Simulation summary

crystal & space group & case & method & result & measured \\
\hline
Cs$_{2}$SiTe$_{3}$ & C2/m & - & DFT-PBE & crystal density 3.74 g/cm³; decomposition energy ΔE$_{d}$ (compound minus competing phases) 32 meV atom⁻¹; cohesive energy 2.89 eV/atom & - \\
B$_{2}$SO$_{6}$ & C2 & - & DFT-r2SCAN & crystal density 3.02 g/cm³; decomposition energy ΔE$_{d}$ (compound minus competing phases) 74 meV atom⁻¹; cohesive energy 5.48 eV/atom & - \\
K1 Mn1 O2 & I$\bar{4}$2d & - & r²SCAN+U & crystal density 3.59 g/cm³ & - \\
cobalt iridium sulfide (Co$_{3}$IrS$_{8}$) & R$\bar{3}$ & - & DFT-r2SCAN & crystal density 5.94 g/cm³; decomposition energy ΔE$_{d}$ (compound minus competing phases) -3 meV atom⁻¹; cohesive energy 4.22 eV/atom; density of states at the Fermi level 0.21 per eV per atom & - \\
Nb$_{2}$PTe$_{2}$ & R$\bar{3}$m & - & r²SCAN+rVV10 & crystal density 6.94 g/cm³; decomposition energy ΔE$_{d}$ (compound minus competing phases) 69 meV atom⁻¹; cohesive energy 5.13 eV/atom; density of states at the Fermi level 0.53 per eV per atom & - \\
cesium thallium telluride (CsTl$_{3}$Te$_{4}$) & P4/mcc & spin polarisation off & r²SCAN+rVV10 & crystal density 7.27 g/cm³; cohesive energy 2.71 eV/atom & - \\
alpha-LiGaO2 & R-3m & - & DFT-r2SCAN & crystal density 5.13 g/cm³; decomposition energy ΔE$_{d}$ (compound minus competing phases) 38 meV atom⁻¹; cohesive energy 4.70 eV/atom & LiGaO2 (phase not stated): density 4187 kg/m³ (single crystal, orthorhombic 2mm) \\
sodium niobium nitride (NaNbN$_{2}$) & R$\bar{3}$m & - & r²SCAN+rVV10 & crystal density 5.06 g/cm³; cohesive energy 5.41 eV/atom & - \\
CsTlSe2 & C2/c & - & DFT-PBE & crystal density 4.88 g/cm³; decomposition energy ΔE$_{d}$ (compound minus competing phases) 5 meV atom⁻¹; cohesive energy 2.65 eV/atom & - \\
LaTeI & R-3m & - & r²SCAN+D4 & crystal density 5.22 g/cm³; decomposition energy ΔE$_{d}$ (compound minus competing phases) 116 meV atom⁻¹ & - \\
Na2MnN & P4/nmm & - & DFT-r2SCAN & crystal density 1.90 g/cm³; decomposition energy ΔE$_{d}$ (compound minus competing phases) 30 meV atom⁻¹; cohesive energy 2.81 eV/atom; density of states at the Fermi level 0.36 per eV per atom & - \\
niobium sulfide (NbS$_{4}$) & P2/m & - & r²SCAN+rVV10 & crystal density 3.26 g/cm³; cohesive energy 4.55 eV/atom & NbS4 (amorphous): density 3.38 g/cm³ (mechanochemically prepared powder, gas pycnometry) \\
uranium hafnium nitride (UHfN$_{2}$) & R$\bar{3}$m & - & DFT-r2SCAN & crystal density 14.11 g/cm³; decomposition energy ΔE$_{d}$ (compound minus competing phases) -43 meV atom⁻¹; cohesive energy 7.14 eV/atom; density of states at the Fermi level 0.33 per eV per atom & - \\
tavorite LiFe(PO$_{4}$)(OH) & - & - & r²SCAN+U & crystal density 3.31 g/cm³; decomposition energy ΔE$_{d}$ (compound minus competing phases) -16 meV atom⁻¹ & density 3.29 g/cm³ (tavorite, measured specific gravity) \\
Li3MnTaO5 & P-1 & - & r²SCAN+U & crystal density 5.68 g/cm³ & - \\
magnesium beryllium nitride (MgBe$_{5}$N$_{4}$) & P6$_{3}$mc & - & DFT-PBE & crystal density 2.83 g/cm³; decomposition energy ΔE$_{d}$ (compound minus competing phases) 58 meV atom⁻¹; cohesive energy 5.11 eV/atom & - \\
Cd$_{2}$AsCl$_{2}$ & P2$_{1}$/c & - & DFT-PBE & crystal density 4.48 g/cm³; decomposition energy ΔE$_{d}$ (compound minus competing phases) 4 meV atom⁻¹; cohesive energy 2.20 eV/atom & - \\
thorium nickel beryllium silicide (ThNi$_{8}$BeSi$_{4}$) & I4/mcm & - & DFT-r2SCAN & crystal density 8.16 g/cm³; decomposition energy ΔE$_{d}$ (compound minus competing phases) -23 meV atom⁻¹; cohesive energy 5.34 eV/atom; density of states at the Fermi level 0.68 per eV per atom & - \\
rubidium sodium gold silicide (RbNa$_{2}$AuSi$_{4}$) & I4/mcm & - & r²SCAN+rVV10 & crystal density 3.28 g/cm³; decomposition energy ΔE$_{d}$ (compound minus competing phases) 126 meV atom⁻¹; cohesive energy 3.30 eV/atom; density of states at the Fermi level 0.05 per eV per atom & - \\
barium magnesium telluride (BaMgTe$_{2}$) & I4/mcm & - & r²SCAN+rVV10 & crystal density 5.25 g/cm³; cohesive energy 3.79 eV/atom & - \\
scandium chromium oxide (ScCrO$_{3}$) & Pnma & - & DFT-r2SCAN & crystal density 4.85 g/cm³; decomposition energy ΔE$_{d}$ (compound minus competing phases) 18 meV atom⁻¹; cohesive energy 6.34 eV/atom & - \\
cesium indium oxide (CsInO$_{2}$) & R$\bar{3}$m & - & DFT-r2SCAN & crystal density 6.84 g/cm³; decomposition energy ΔE$_{d}$ (compound minus competing phases) 46 meV atom⁻¹; cohesive energy 3.82 eV/atom & - \\
Li2AuF5 & C2/c & - & DFT-r2SCAN & crystal density 4.42 g/cm³; decomposition energy ΔE$_{d}$ (compound minus competing phases) 84 meV atom⁻¹; cohesive energy 3.52 eV/atom & - \\
yttrium nickel boride (YNi$_{12}$B$_{6}$) & R$\bar{3}$m & - & DFT-r2SCAN & crystal density 7.61 g/cm³; decomposition energy ΔE$_{d}$ (compound minus competing phases) -34 meV atom⁻¹; cohesive energy 5.51 eV/atom; density of states at the Fermi level 0.47 per eV per atom & - \\